Computed values

Compound & Theory & Remark & Free energy of adsorption with harmonic vibrational contributions at 200 °C and 10 Pa [eV] & Free energy of adsorption with harmonic vibrational contributions at 300 °C and 10 Pa [eV] & Free energy of adsorption with harmonic vibrational contributions at 400 °C and 10 Pa [eV] \\
\hline
BH3 adsorbed on Rh(100) & rev-vdW-DF2 & this method missed its lab check on binding energies & -1.83 & -1.59 & -1.35 \\
atomic Cl adsorbed on Al/Cu-terminated θ-CuAl2(101) & optB88-vdW//rev-vdW-DF2 & the same calculation in rev-vdW-DF2 missed its lab check on binding energies & -2.84 & -2.64 & -2.44 \\